Calculated properties

amorphous Al₂O₃ with 7.2 OH/nm², reaction O-[C3H9Si]* + GaCl3 → O-GaCl2* + [C3H9Si]Cl at a full inhibitor layer of (dimethylamino)trimethylsilane (bound by SiMe3(NMe2) + H* → SiC3H9* + C2H7N; 2.7 per nm²), less one molecule per cell,, cell footprint 1.11 nm², gas pressure set to 10 Pa; transition-state theory on rev-vdW-DF2//r²SCAN+rVV10 (remark: not checked against measurements; one patch of a glass that a learned potential made; the slab has a lower form; with estimated vibrations); log₁₀ of the net reaction rate per surface site (s⁻¹) at 150 °C, side reactions ignored -10.2; log₁₀ of the net reaction rate per surface site (s⁻¹) at 250 °C, side reactions ignored -5.7; log₁₀ of the net reaction rate per surface site (s⁻¹) at 350 °C, side reactions ignored -2.9
tetragonal HfO₂:Lu,Ta (P42/nmc, 3.12% Lu and 3.12% Ta relative to all cations), cell and ions relaxed to zero stress, single Hf₃₀LuTaO₆₄ SQS cell; r²SCAN+rVV10; ECN of Lu 7.4; mean interatomic distance from Lu to its bonded neighbors 2.261 Å; ECN of Hf 6.6; mean interatomic distance from Hf to its bonded neighbors 2.136 Å; ECN of Ta 5.0; mean interatomic distance from Ta to its bonded neighbors 1.965 Å
alpha-Ga2O3 in R-3c, C on O's site, charge +4, C relaxed off the site, like an interstitial beside a vacancy, no free-carrier scattering, 1e20 defects/cm³, averaged over directions; r²SCAN + T-matrix and Boltzmann transport (remark: this method missed its lab check on dopants that give free carriers; the defect's scattering is probably a little low); phononic thermal conductivity k_ph at 200 K 13.9 W/m-K; phononic thermal conductivity k_ph at 400 K 8.04 W/m-K; phononic thermal conductivity k_ph at 600 K 5.87 W/m-K
methyl-modified amorphous SiO₂ (SiOCH surrogate, 2.8 Si-CH₃ and 1.4 OH groups/nm²) with O-H* converted to O-WF₅* by WF₆ through HF elimination, reaction WF5* + H2 → WHF4* + HF, in-plane cell area 1.45 nm²; HSE06-D3(BJ)//r²SCAN+rVV10 (remark: not checked against measurements; one patch of a glass that a learned potential made; the slab may have a lower form); ΔE‡ (from the adsorbed state) 1.79 eV; transition-state level, with the zero of energy at the separated reactants 1.68 eV; ΔE_r for forming the adsorbed products from the non-interacting reactants 1.21 eV; E(separated products) − E(separated reactants) 1.40 eV; byproduct desorption energy, E_des 0.19 eV
a-InGaO (In:Ga = 2:1), O atom (bonded to 2 In and 1 Ga; 2.91 Å from the defect) at an O vacancy holding two H (charge +2; as one H on metal and a hydroxyl; the missing O was bonded to 3 In and 1 Ga; nearest metals In at 2.1 Å, Ga at 2.1 Å, In at 2.4 Å, In at 2.6 Å and In at 3.3 Å); LAK on r²SCAN geometries (remark: such values missed their lab check; a learned potential made the glass); ¹⁷O C_Q 5.03 MHz
amorphous In-Ga-Zn oxide (In:Ga:Zn = 1:1:2), Ga atom (bonded to 4 O; to 5 O without the defect; 2.08 Å from the defect) at an O vacancy (charge +2; the missing O was bonded to 2 Ga and 1 Zn; nearest metals Ga at 2.1 Å, Zn at 2.4 Å, Zn at 3.1 Å, Ga at 3.2 Å and Zn at 3.5 Å); HSE06 on r²SCAN geometries (remark: such values missed their lab check; a learned potential made the glass); nuclear quadrupole coupling constant C_Q of ⁷¹Ga 28.2 MHz
WOI(ads) → WI(ads) + O(ads) on Si-terminated tetragonal WSi₂(112); harmonic transition-state theory on r²SCAN+rVV10//rev-vdW-DF2 (remark: the same calculation in rev-vdW-DF2 missed its lab check on barriers; the surface itself rearranges; the saddle has no imaginary mode on a rigid slab; the barrier may be too low, as DFT didn't follow the whole path); log10 k_b (s⁻¹ per site, unit coverages) at 300 °C 1.7
Y2Zn17 in R-3m, r2SCAN structure; DFT-PBEsol; G/A (ballistic) across (0001) 0.390 ×10¹⁵ S/m²; G/A (ballistic) across (10-10) 0.382 ×10¹⁵ S/m²; G/A (ballistic) across (11-20) 0.377 ×10¹⁵ S/m²; G/A (ballistic) across (10-11) 0.389 ×10¹⁵ S/m²
monoclinic hafnium oxide, lithium substitutional on hafnium, net magnetization 2 μB (q = +1), 1 μB (q = 0); r²SCAN + one-dimensional multiphonon theory with HSE06 coupling (remark: the same atoms are lower as another defect; one charge would lose its carrier to a band; the host also self-traps holes; from an extrapolated curve; near or past the s-wave limit, so it only shows fast capture; such values missed their lab check badly, and real capture can be far faster); σ_p(T = 300 K) for direct multiphonon capture of a hole at a defect of charge 0 1.8e-18 cm²
Si(100)-(2×1), with one NH2 and one H on each dimer, and every NH2 on the same side of the row, etch step (*Si)2(*SiH)Si(NH2) + HF(g) + H2O(g) → (*Si)(*SiH)SiF(NH2) + *SiH + H2O(g) (HF breaking the Si-Si back bond, with H2O as the proton's relay), 1.18 nm² cell; r²SCAN+rVV10 (remark: not checked against measurements); total adsorption energy of the two co-adsorbed reactants (negative for exothermic adsorption) -1.33 eV; net energy change from isolated reactants to isolated products -0.78 eV; ΔE on going from isolated reactants to isolated products at the preferred site among those tested -0.95 eV; ΔE_rxn from isolated reactants to adsorbed products (before desorption) -1.15 eV
oxygen vacancy in amorphous In–Zn–O (In:Zn = 1:5), N = 150 atoms, sample 3; DFT-r2SCAN (remark: a learned potential made the glass; not checked against measurements; the RPA puts such levels lower in energy; corrected for the glass's own relaxation); depth of the thermodynamic transition level ε(+2/0) below the CBM, using the most stable site for each charge -0.59 eV
P42/nmc tetragonal ZrO₂, La on 12.5% of cation sites, compensating O vacancies on 3.12% of O sites, cell and ions relaxed to zero stress, single Zr₂₈La₄O₆₂ SQS cell; r²SCAN+rVV10 (remark: this method missed its lab check); orientationally averaged static dielectric constant, clamped cell 40.7; lowest principal static dielectric constant at constant strain 25.1; intermediate principal value of the clamped static dielectric tensor 38.7; largest eigenvalue of the static dielectric tensor at fixed strain 58.3
all-amorphous Al₂O₃-on-SiO₂ stack, O atom (bonded to 3 Al at 1.75 to 2.14 Å; 3.6 Å from the defect's centre; 1.2 Å into the amorphous Al2O3 from the interface) at interstitial H (charge -1; 0.5 Å into the amorphous Al2O3 from the interface) in a stack; DFT-HSE06 (remark: one small model of the interface; includes a wider rearrangement of the stack); net charge on O from ground-state IAO population analysis -0.91 e
zinc-blende InP in F-43m, Nb on In's site; r²SCAN+rVV10 with HSE06 band edges; highest thermodynamically stable charge state 2 e; lowest thermodynamically stable charge state 0.00 e
a-InGaZnO₄ at a low density of 5.53 g/cm³, Zn atom (bonded to 4 O at 1.88 to 2.20 Å), quenched, defect-free, sample ID 2; r²SCAN with semicore states (remark: such values missed their lab check; a learned potential made the glass); ⁶⁷Zn quadrupole coupling C_Q (eQV_zz/h) 29.4 MHz
monoclinic zirconia, gallium substitutional on zirconium adjacent to a nitrogen substitutional on oxygen, charge +2, at a 3-fold site of O, C1 symmetry, atom: the defect's N, with 2 O, 1 Ga and 1 Zr as neighbours; DFT-r2SCAN; single-atom spring constant k_max along the stiffest direction with all other atoms clamped 34.4 eV/Å²; middle eigenvalue of the on-site force-constant matrix with all other atoms held fixed 21.0 eV/Å²; on-site force constant along the softest direction (all other atoms fixed) 15.7 eV/Å²
substitutional Mg at a site 4.2 Å below the Ru(0001) surface; rev-vdW-DF2 (remark: this method missed its lab check on pure metals); substitutional formation energy E_form (Mg supplied by solid magnesium, Ru removed to solid ruthenium) 0.66 eV
TiI₄(ads) → TiI₃(ads) + I(ads) on Al-terminated γ-TiAl(110); r²SCAN+rVV10//rev-vdW-DF2 (remark: the same calculation in rev-vdW-DF2 missed its lab check; the energy of spin polarization is rev-vdW-DF2's; an adsorbed state has a lower form, perhaps behind a barrier; DFT didn't follow the whole path; the slab's lower magnetic state isn't used); energy barrier for the surface reaction from the adsorbed initial state 0.11 eV
Rh (single atom) / free-standing pristine 1L GaSe; HSE06+rVV10 on r²SCAN+rVV10 geometries (remark: not checked against measurements; a trap on the path costs more to leave); ΔE‡ for passage through the sheet, relative to the landing site 0.01 eV
the gas-phase dissociative electron attachment e⁻ + MoCl2(NMe2) → MoCl(NMe2)⁻ + Cl; PBE0-D3(BJ)//ωB97X-D3(BJ) (remark: not checked against measurements; a ground state's spin is unsure); thermochemical threshold at 0 K 3.23 eV
gas-phase reaction GaH3(py) → GaH3 + pyridine, py: pyridine; ωB97M-V//PBE0-D3(BJ) (remark: this method missed its lab check); reaction enthalpy for bond cleavage at 298 K 91.3 kJ/mol; Gibbs free energy of reaction at 298 K and 1 bar 52 kJ/mol; Gibbs free energy of reaction at 500 K and 1 bar 24 kJ/mol; Gibbs free energy of reaction at 700 K and 1 bar -3 kJ/mol
gaseous Ta(OEt), name: ethoxotantalum; ωB97M-V//ωB97X-D3(BJ); weight of Ta-centered 5d orbitals in the relaxed anion's excess-electron orbital 86 %; fraction of the relaxed anion's excess-electron orbital outside the occupied free-atom shells 11 %; RMS radius of the excess-electron orbital in the relaxed anion 1.7 Å
pair of neutral Zr and I atoms in vacuum, lowest electronic state found, relative to the separated-atom limit; scalar-relativistic r²SCAN (remark: not checked against measurements); pair potential V(r) at r = 0.35 Å 8304.3 eV; pair potential V(r) at r = 0.4 Å 5695.2 eV; pair potential V(r) at r = 0.45 Å 4080.2 eV; pair potential V(r) at r = 0.5 Å 3034.5 eV; pair potential V(r) at r = 0.6 Å 1757.3 eV; pair potential V(r) at r = 0.7 Å 1031.2 eV
gas-phase ligand exchange between AlH(CH₃)₂ and SiCl₄ to form AlH(CH₃)Cl and SiCl₃CH₃; PW6B95-D3(BJ)//ωB97X-D3(BJ) (remark: not checked against measurements); ΔH of reaction at 298 K -99.3 kJ/mol